DFT results

Within HSE06 on r²SCAN+rVV10 geometries, zinc-blende-type GaN alloyed with Ca and Si at cation fractions of 8.33% and 8.33%, respectively (no applied stress, one SQS realization with cell contents Ga40Ca4Si4N48) (remark: not checked against measurements) is found to have a total energy relative to the wurtzite structure of 0.2 meV per formula unit. hydrogen interstitial (H_i) in amorphous Ga-Zn oxide with Ga:Zn = 1:2 (14-site average, 2 Zn around the site) was studied in hybrid DFT (HSE06) (remark: a learned potential made the glass; not checked against measurements; in r2SCAN it would probably ionise first at some sites), where its lowest elementary-step migration energy of metal-bound H to another metal, charge -1 equals 0.76 eV. Within DFT (r2SCAN), interstitial Cl in Al8Mo3 [C2/m] (cell with β = 101°) (remark: not checked against measurements; may not be converged with the cell's size) is found to have a formation energy relative to the most stable Cl site in the extreme Al-rich limit, where a native defect has zero formation energy of 3.50 eV, a formation energy relative to the most stable Cl site in the extreme Mo-rich limit, where a native defect has zero formation energy of 2.02 eV and a formation energy above that of the most favorable Cl site, for chemical potentials at the middle of their allowed range of 2.11 eV. Within rev-vdW-DF2, the sublimation Hf2(hmds)2(NMe2)4Cl2(s) → Hf2(hmds)2(NMe2)4Cl2(g) (C2/c molecular crystal with 2 formula units in the primitive unit cell) (remark: this method missed its lab check on differences between like compounds; this functional's sublimation energies depend on the pseudopotentials) is found to have a sublimation energy excluding zero-point and thermal contributions of 171.7 kJ/mol, an approximate solid-to-gas enthalpy change at 298 K (static energy change − 2RT) of 166.8 kJ/mol, a static sublimation energy without molecular relaxation of 182.1 kJ/mol and a molecular relaxation energy (gas-phase minimum minus isolated molecule at its crystal geometry) of -10.4 kJ/mol. adsorbed AlH3F on Ru(0001) was studied in rev-vdW-DF2, where its net charge of the adsorbed species by Bader analysis equals 0.25 e, its ΔΦ (after minus before adsorption) at one adsorbate per 1.02 nm² equals 0.43 eV and its highest harmonic vibrational frequency of the adsorbate equals 1732 1/cm. interstitial Ga in amorphous Ta2N (largest interstitial voids as initial sites, relaxed, arithmetic mean over sites) was studied in RPBE on r²SCAN geometries (remark: not checked against measurements; a learned potential made the glass), where its solution energy with respect to elemental bulk Ga equals -0.10 eV. the 180° domain wall on the (10-10) plane in wurtzite Al0.833Sc0.083Y0.083N (IDB*-type inversion domain wall (zigzag), one random occupation of a 216-site cell) was studied in r²SCAN+rVV10, where its l_av(Al), domain interior equals 1.906 Å, its l_av(Sc), domain interior equals 2.088 Å, its l_av(Y), domain interior equals 2.188 Å, its mean bond length of Al at the wall equals 1.900 Å, its mean bond length of Sc at the wall equals 2.082 Å and its mean bond length of Y at the wall equals 2.246 Å. Si_Ir–V_Ir defect complex in IrSi [Pnma] was studied in DFT (PBEsol) (remark: not checked against measurements; the perfect crystal would probably distort at 0 K; the crystal distorts easily, so it may depend on the cell; may not be converged with the cell's size), where its binding energy E_b (positive means attraction) for Ir vacancy and Si on Ir's site equals 0.06 eV.